FeIr$_{2}$ intermetallic (Cmcm)
functional: DFT (r2SCAN)
net spin moment: 0.00 μ_B/atom

SrMg$_{5}$In$_{6}$ intermetallic (Cmmm)
functional: DFT (r2SCAN)
wavelength of the dip in R(λ): 500 nm
dip reflectivity R$_{dip}$: 72 %

Li$_{2}$NpMoO$_{6}$ (lithium neptunium molybdenum oxide) (R3)
functional: DFT (r2SCAN)
DOS effective mass m$_{d}$* of the conduction band: 6.2 m_e
effective DOS N$_{c}$ (T = 300 K): 3.8e+20 per cm³
splitting between the lowest CB and the next like-spin CB: 0.02 eV
hole effective mass m$_{p}$*: 45 m_e
density of states effective mass of holes: 28 m_e
effective valence band density of states (300 K): 3.8e+21 per cm³

Sc$_{4}$Ni$_{2}$Pd intermetallic (R-3m)
functional: DFT (r2SCAN)
interband part of Im ε(ω) at a photon energy of 0.5 eV: 60
interband part of Im ε(ω) at a photon energy of 0.75 eV: 52
interband part of Im ε(ω) at a photon energy of 1 eV: 33
interband part of Im ε(ω) at a photon energy of 1.25 eV: 20
interband part of Im ε(ω) at a photon energy of 1.5 eV: 14
interband part of Im ε(ω) at a photon energy of 2 eV: 11

Ag3Bi2SnSe6 (C2/m)
functional: DFT (r2SCAN)
Bi-site V$_{zz}$: 1.61 ×10²¹ V/m²
asymmetry parameter of the electric field gradient at Bi: 0.72
magnitude of e²qQ/h at the Bi site: 16.4 MHz
highest nuclear quadrupole resonance frequency of bismuth: 2.62 MHz
Sn-site V$_{zz}$: -0.55 ×10²¹ V/m²
asymmetry parameter of the electric field gradient at Sn: 0.88

CaCuAl intermetallic (P-62m)
functional: DFT (r2SCAN)
magnitude of e²qQ/h at the Al site: 0.971 MHz
highest nuclear quadrupole resonance frequency of aluminum: 0.285 MHz

LaY$_{3}$Mg$_{6}$ intermetallic (P2$_{1}$/m)
functional: DFT (r2SCAN)
avg. Bader charge (La): 0.51 e
avg. Bader charge (Y): 0.95 e
avg. Bader charge (Mg): -0.56 e

LaNiPd intermetallic (P-6m2)
functional: DFT (r2SCAN)
average QTAIM atomic volume of La: 21.8 Å³
average QTAIM atomic volume of Ni: 18.0 Å³
average QTAIM atomic volume of Pd: 23.3 Å³

AuRh$_{2}$S$_{4}$ (gold rhodium sulfide) (Fd-3m)
functional: DFT (r2SCAN)
plasma frequency: 1.98 eV
rms electron group velocity at E$_{F}$: 1.83 ×10⁵ m/s
ρ$_{0}$ × λ: 24.4 ×10⁻¹⁶ Ω m²

Ti2Rh5P (Pbam)
functional: DFT (r2SCAN)
σ$_{abs}$/V for a small spherical nanoparticle in water at λ = 400–700 nm: 6.4 μm²/μm³
σ$_{abs}$/V for a small spherical nanoparticle in water at λ = 700–1350 nm: 3.0 μm²/μm³

Mn$_{2}$O(PO$_{4}$) (P-1)
functional: hybrid DFT (HSE06)
calculated smallest valence-to-conduction band separation at the same k-point: 1.81 eV

ScRuCuIn intermetallic (Pmmm)
functional: DFT (r2SCAN)
(ρλ)_max (worst transport axis): 13.5 ×10⁻¹⁶ Ω m²

CaCrRhP$_{2}$ (calcium chromium rhodium phosphide) (I-4m2)
functional: DFT (r2SCAN)
Ca-site V$_{zz}$: -1.39 ×10²¹ V/m²
asymmetry parameter of the electric field gradient at Ca: 0.15
magnitude of e²qQ/h at the Ca site: 1.37 MHz
highest nuclear quadrupole resonance frequency of calcium: 0.294 MHz
Cr-site V$_{zz}$: 0.76 ×10²¹ V/m²
asymmetry parameter of the electric field gradient at Cr: 0.56

CaMg2MnH8 (P-3m1)
functional: DFT (r2SCAN)
average QTAIM atomic volume of Ca: 13.9 Å³
average QTAIM atomic volume of Mg: 5.5 Å³
average QTAIM atomic volume of Mn: 11.3 Å³
average QTAIM atomic volume of H: 9.1 Å³

C$_{15}$H$_{11}$N$_{5}$O (P-1)
functional: r²SCAN+SOC
valence-band spin splitting: 0.00 meV
k-linear spin-splitting coefficient of the valence band: 0.00 eV Å
conduction band spin-splitting energy: 0.00 meV
spin-splitting strength α in the conduction band: 0.00 eV Å

Na$_{2}$Pd$_{3}$O$_{4}$ (sodium palladium oxide) (Immm)
functional: DFT (r2SCAN)
bulk elastic modulus: 109 GPa

ScMg$_{2}$Zn intermetallic (Cmcm)
functional: DFT (r2SCAN)
CIELAB lightness L*: 81
CIELAB a*: -2
b*: 7
C* value in CIELAB color space: 7

VNi$_{8}$ intermetallic (I4/mmm)
functional: DFT (r2SCAN)
V/N: 10.6 Å3/atom

YRh$_{2}$GeSi (P4/nmm)
functional: DFT (r2SCAN)
V/N: 16.9 Å3/atom

Ca$_{2}$CuGe (calcium copper germanide) (P2$_{1}$/m)
functional: DFT (r2SCAN)
Cu-site V$_{zz}$: -7.34 ×10²¹ V/m²
asymmetry parameter of the electric field gradient at Cu: 0.99
magnitude of e²qQ/h at the Cu site: 39.0 MHz
highest nuclear quadrupole resonance frequency of copper: 22.5 MHz
Ge-site V$_{zz}$: 4.34 ×10²¹ V/m²
asymmetry parameter of the electric field gradient at Ge: 0.47

Y$_{4}$MgAuZn$_{2}$ intermetallic (R-3m)
functional: DFT (r2SCAN)
interband part of Im ε(ω) at a photon energy of 3 eV: 9.6
interband part of Im ε(ω) at a photon energy of 5 eV: 4.5

InMo$_{6}$Te$_{6}$ (indium molybdenum telluride) (C2/m)
functional: r²SCAN+rVV10
electronic density of states N(E$_{F}$) with SO coupling: 0.39 per eV per atom

Zr5Ga2Bi (I4/mcm)
functional: DFT (r2SCAN)
ΔE$_{f}$: -0.56 eV atom⁻¹

AuF$_{3}$ (gold fluoride) (R-3c)
functional: hybrid DFT (HSE06)
calculated electronic band gap: 1.56 eV